formula, space group, method, result
Ti2Co2Ga, Immm, r²SCAN, mean interband ε2 from 800 to 2500 nm 33
Zr5CoRu4, #123, r²SCAN, mean Bader charge (Zr) 1.51 e; mean Bader charge (Co) -1.23 e; mean Bader charge (Ru) -1.58 e
Gd3GaO, #221, r²SCAN, "electrons per atom (filled shells, Gd 5d) 2.0; band centre from the Fermi level (filled shells, Gd 5d) -2.27 eV; electrons per atom (filled shells, Gd 4f) 7.0; band centre from the Fermi level (filled shells, Gd 4f) -5.67 eV; electrons per atom (filled shells, Ga 4s) 1.2; band centre from the Fermi level (filled shells, Ga 4s) -6.33 eV"
Sn3AsS6, #11, r²SCAN+rVV10, mean Bader charge (Sn) 1.36 e; mean Bader charge (As) 0.85 e; mean Bader charge (S) -0.82 e
Ba3CuSn3, #12, r²SCAN, states at Fermi level with spin-orbit coupling 0.47 per eV per atom
RbAgPbCl4, #11, r²SCAN+rVV10, energy above hull 67 meV/atom; cohesive energy 3.19 eV/atom; density 4.58 g/cm³; formation energy with spin-orbit coupling -1.380 eV/atom
CsK4Cu3F12, #204, r²SCAN, volume 17.6 Å³ per atom
AgGaSnS4, I-4, r²SCAN+rVV10, energy above hull 37 meV/atom; cohesive energy 3.68 eV/atom; density 4.26 g/cm³; formation energy with spin-orbit coupling -0.539 eV/atom
NiPd4, I4/mmm, r²SCAN, formation energy -0.02 eV per atom
Sr5Pu3O12, P-62m, r²SCAN, net magnetic moment 0.50 μB per atom
C2H6CsNO4S2, #14, r²SCAN+rVV10, energy above hull 210 meV/atom; cohesive energy 4.02 eV/atom; density 2.52 g/cm³
NbMo3Mn8, #156, r²SCAN, resistivity times mean free path along worst axis 53.8 ×10⁻¹⁶ Ω m²